Calculated properties

crystal  symmetry  case  theory  calculated widest gap in the density of states around E_F [eV]  calculated occupied-unoccupied gap [eV]
GeF2  P212121  Sn-for-Ge substitution (Sn(Ge)), 25% Sn substitution  DSH  6.185  6.185